First-principles data

HSE06+D3 predicts that Al2W3O12 [No. 60] (remark: D3 may have made this false) has a calculated band gap Eg of 6.26 eV.
HSE06+D3 gives dimorphite (As4S3) [Pnma] a K0 of 13 GPa. Measurements on it find a bulk modulus of 17 GPa (β, 298 K, isothermal).